Calculated properties

With harmonic transition-state theory on RPBE//rev-vdW-DF2, we obtain for COH_ads → CO_ads + H_ads on aluminum-terminated RuAl(100) a log10 k_fwd (s⁻¹) at 200 °C of 5.0, a log10 k_fwd (s⁻¹) at 300 °C of 6.4, a log10 k_fwd (s⁻¹) at 400 °C of 7.4 and a log10 of the backward rate constant in site⁻¹ s⁻¹ at 300 °C and unit coverages of -6.9.
With r2SCAN+rVV10, we obtain for Na on In's site in zinc-blende InP in F-43m a number of unpaired electrons in the -1 charge state of 1 and a number of unpaired electrons in the -2 charge state of 0.0.
Calculations on the aqueous Si(OH)F2-H + HF2⁻ reaction (Si-H bond broken) (3 additional explicit water molecules, 1 M etchant, associative mechanism) with ωB97M-V/C-PCM//B3LYP-D4 (remark: this method missed its lab check) yield a free energy of the pre-reaction complex with respect to the isolated reactants at 25 °C of 15.0 kJ/mol, a Gibbs free energy at 25 °C of adduct intermediate Int1 referenced to the infinitely separated reactants of -6.2 kJ/mol, a Gibbs energy change from the separated reactants to transition state 2 (formation of the Si–F bond accompanied by hydrogen transfer) at 25 °C of 32.0 kJ/mol, a ΔG of the second intermediate vs. separated reactants (adduct, 25 °C) of 33.9 kJ/mol, a Gibbs energy of the third transition state relative to the separated reactants (Si-H breaks and H transfer, 25 °C) of 43.7 kJ/mol and a free energy of the product complex with respect to the isolated reactants at 25 °C of -115.4 kJ/mol.
With DFT-PBEsol, we obtain for t-ZrO2 (space group P42/nmc) co-doped with 6.25% Ga and 6.25% Sc on cation sites plus 3.12% compensating V_O per O site (0 GPa, Zr28Ga2Sc2O62 quasirandom supercell, single configuration) (remark: not checked against measurements) an orientationally averaged ε∞ of 5.46.
With DFT (r2SCAN), we obtain for Si3N4 in P63/m (β-Si3N4-type structure, in shear on (01-10) along [2-1-10], other stresses relaxed) a min. Si-N distance at max. stress (neighbors defined at zero strain) of 1.7 Å and a maximum Si–N bond length at peak stress (bonds as defined in the unstrained crystal) of 1.79 Å.
Calculations on cleavage of the Si–O bond in Si(CH3)(OH)2-OSiH3, a molecular model of low-k organosilicate glass, by the H2PO4⁻ ion in water (3 additional explicit water molecules, 1 M etchant, associative mechanism) with PBE0-D3(BJ)/SMD//B3LYP-D4 (remark: this method missed its lab check) yield a free energy of the pre-reaction complex with respect to the isolated reactants at 25 °C of -2.3 kJ/mol, a Gibbs free energy of the first transition state (Si-O bond formation) relative to the separated reactants at 25 °C of 58.0 kJ/mol, a G_rel of the intermediate (adduct, 25 °C, separated reactants as reference) of 51.5 kJ/mol, a G_rel of transition state 2 (H transfer and Si–O bond rupture, 25 °C, zero at the isolated reactants) of 69.2 kJ/mol and a free energy of the product complex with respect to the isolated reactants at 25 °C of 3.4 kJ/mol.
With DFT-PBEsol, we obtain for the band of the bend of OH bonded to two Al and Mo (mixed with the bend of OH bonded to two Al; the 4th highest in wavenumber of 4 such; one mode per cell) at the reacting site after the step O-H* + MoOCl4 → O-MoOCl3* + HCl on hydroxyl-covered (0001) face of alpha-Al2O3 with 15.3 bridged OH groups/nm² (cell area 1.4 nm²) (remark: such values missed their lab check in r2SCAN+rVV10; the product may have lower forms; less sure, as it couples to atoms that were held) a harm. freq. of 794 cm⁻¹.
Calculations on SiH2I2 adsorbed on bare W(110) surface (cell footprint 1.13 nm², gas pressure set to 10 Pa) with transition-state theory on rev-vdW-DF2//r2SCAN+rVV10 (remark: this method missed its lab check on desorption; a lower, reacted state exists) yield a log10 of the equilibrium site occupancy (fraction of sites) by the intact molecule at 250 °C, neglecting reactions of 0.0.